{"compound": "Ni2Pd2Pt5FeCoMn", "space_group": "Pm", "method": "DFT (r2SCAN)", "formation energy per atom [eV per atom]": -0.16}
{"compound": "Pt-Pd-Cu compound PtPd3Cu3", "space_group": "R-3", "method": "hybrid DFT (HSE06)", "remark": "doubtful: it includes the strain energy of another functional's geometry", "formation energy per atom [eV per atom]": -0.15}
{"compound": "Ba-Zn-Al compound Ba2Zn2Al", "space_group": "C2/m", "method": "optB88-vdW", "remark": "doubtful: it includes the strain energy of another functional's geometry", "formation energy per atom [eV per atom]": -0.26}
{"compound": "Ta-Ir compound TaIr3", "space_group": "R-3m", "method": "DFT (LDA)", "remark": "doubtful: it includes the strain energy of another functional's geometry", "formation energy per atom [eV per atom]": -0.70}
{"compound": "yttrium copper tungsten oxide YCuW2O8", "space_group": "P-1", "method": "DFT (PBEsol)", "formation energy per atom [eV per atom]": -2.30}
{"compound": "strontium ruthenium hydride Sr2RuH6", "space_group": "Fm-3m", "method": "TM", "remark": "doubtful: it includes the strain energy of another functional's geometry", "formation energy per atom [eV per atom]": -0.63}
{"compound": "TaSn2S2Se4", "space_group": "C2/m", "method": "HSE06+D3(BJ)", "remark": "doubtful: it includes the strain energy of another functional's geometry", "formation energy per atom [eV per atom]": -0.59}
{"compound": "Nb-Ni compound Nb8Ni", "space_group": "I4/mmm", "method": "PET-OMat-S (machine-learned potential)", "formation energy per atom [eV per atom]": -0.03}
{"compound": "AgRb2PS4", "space_group": "P-1", "method": "DFT (r2SCAN)", "formation energy per atom [eV per atom]": -0.92}
{"compound": "Y3AuZn2Al2Ga", "space_group": "Amm2", "method": "BEEF-vdW", "formation energy per atom [eV per atom]": -0.57}
{"compound": "SnGeBi4Se8", "space_group": "Cm", "method": "r2SCAN+D3(BJ)", "formation energy per atom [eV per atom]": -0.38}
{"compound": "titanium chromium phosphide TiCrP8", "space_group": "C2", "method": "MACE-MPA-0 (machine-learned potential)", "formation energy per atom [eV per atom]": -0.37}
{"compound": "Co-Pt-Ni compound CoPt4Ni4", "space_group": "I4/mmm", "method": "hybrid DFT (HSE06)", "remark": "doubtful: it includes the strain energy of another functional's geometry", "formation energy per atom [eV per atom]": -0.29}
{"compound": "Sr-Ca-Zn compound SrCa5Zn4", "space_group": "P4/mmm", "method": "PET-OMat-S (machine-learned potential)", "formation energy per atom [eV per atom]": -0.19}
{"compound": "NiNb2S6", "space_group": "C2/m", "method": "hybrid DFT (HSE06)", "remark": "doubtful: it includes the strain energy of another functional's geometry", "formation energy per atom [eV per atom]": -0.95}
{"compound": "Pd-Au-Sn compound Pd4Au3Sn2", "space_group": "C2/m", "method": "PET-OMAD-S (machine-learned potential)", "formation energy per atom [eV per atom]": -0.35}
{"compound": "Ca-Mg-Cu compound CaMgCu", "space_group": "P21/c", "method": "DFT (LDA)", "remark": "doubtful: it includes the strain energy of another functional's geometry", "formation energy per atom [eV per atom]": -0.11}
{"compound": "yttrium molybdenum nitride YMoN3", "space_group": "Ama2", "method": "hybrid DFT (HSE06)", "formation energy per atom [eV per atom]": -0.93}
{"compound": "Zn4Ca4As3PH4", "space_group": "Cm", "method": "PET-OMat-S (machine-learned potential)", "formation energy per atom [eV per atom]": -0.68}
{"compound": "CdZn5S2SeTe3", "space_group": "Cm", "method": "DFT (r2SCAN)", "formation energy per atom [eV per atom]": -0.70}
{"compound": "W-Ag compound W6Ag", "space_group": "R-3", "method": "vdW-DF-cx", "remark": "doubtful: it includes the strain energy of another functional's geometry", "formation energy per atom [eV per atom]": 0.27}
{"compound": "barium strontium gold oxide BaSr4Au2O8", "space_group": "I4/mmm", "method": "DFT (PBEsol)", "formation energy per atom [eV per atom]": -2.07}
{"compound": "NiPS", "space_group": "P21/c", "method": "SOGGA", "remark": "doubtful: it includes the strain energy of another functional's geometry", "formation energy per atom [eV per atom]": -0.45}
{"compound": "Ti-Ni-Pt-Bi compound Ti3Ni3PtBi4", "space_group": "Cm", "method": "DFT (r2SCAN)", "formation energy per atom [eV per atom]": -0.38}
{"compound": "ScRb2SbTe4", "space_group": "P2/m", "method": "DFT (LDA)", "formation energy per atom [eV per atom]": -0.95}
{"compound": "Ca8Y", "space_group": "I4/mmm", "method": "DFT (r2SCAN)", "formation energy per atom [eV per atom]": 0.05}
{"compound": "Ag2CaGeF8", "space_group": "Cmmm", "method": "DFT (LDA)", "remark": "doubtful: it includes the strain energy of another functional's geometry", "formation energy per atom [eV per atom]": -2.45}
{"compound": "indium aluminum sulfide InAlS3", "space_group": "Cmc21", "method": "rVV10", "formation energy per atom [eV per atom]": -0.95}
{"compound": "Zr-Ni-Au-Al compound ZrNiAuAl", "space_group": "P-3m1", "method": "r2SCAN+rVV10", "formation energy per atom [eV per atom]": -0.63}
{"compound": "Au3LiNaKP2", "space_group": "R3m", "method": "DFT (PBEsol)", "formation energy per atom [eV per atom]": -0.41}
{"compound": "InAl7B2N4As6", "space_group": "Pm", "method": "hybrid DFT (HSE06)", "remark": "doubtful: it includes the strain energy of another functional's geometry", "formation energy per atom [eV per atom]": -0.39}
{"compound": "GaIn3BP2As3", "space_group": "C2", "method": "DFT (PBEsol)", "remark": "doubtful: it relaxed to a cell whose proportions differ from the given one's by over 8%", "formation energy per atom [eV per atom]": -0.07}